NbPtAg3Pd (space group Pm), Amm2-ordered; r²SCAN-L; density of states within about 0.4 eV of the Fermi level: 0.587 states/eV per atom
IrGa4Al (space group I4/mcm), -1.2% biaxial strain in the (001) plane; PBEsol; density of states within about 0.4 eV of the Fermi level: 0.376 states/eV per atom; energy relative to the unstrained cell: 2.342 meV/atom; mean in-plane stress, positive in tension: -2.006 GPa
W2Fe3As (space group P6_3/mmc), using the W2Fe3P cell parameters; r2SCAN; density of states within about 0.4 eV of the Fermi level: 0.682 states/eV per atom; spin polarisation near the Fermi level: -14.37 %; largest spin moment on one atom: 2.441 μB
Al7N5P2 (space group R3m); PBEsol; density of states within about 0.4 eV of the Fermi level: 0.123 states/eV per atom
SnCd5Se3TeS2 (space group Cm), shear strain of +3% between the [010] and [100] directions; PBEsol; density of states within about 0.4 eV of the Fermi level: 0.109 states/eV per atom; energy relative to the unstrained cell: 2.271 meV/atom; shear stress: 1.073 GPa
Ba7Sb3N2 (space group I4/mmm), pressurized to 1.5 GPa; r2SCAN; density of states within about 0.4 eV of the Fermi level: 0.549 states/eV per atom
Ag8In3Bi (space group R3m); AM05 (remark: doubtful: the k-mesh, or the interpolation on it, may be too coarse); density of states within about 0.4 eV of the Fermi level: 0.300 states/eV per atom
Cu2SnSiBr12 (space group P-1); r2SCAN; density of states within about 0.4 eV of the Fermi level: 0.352 states/eV per atom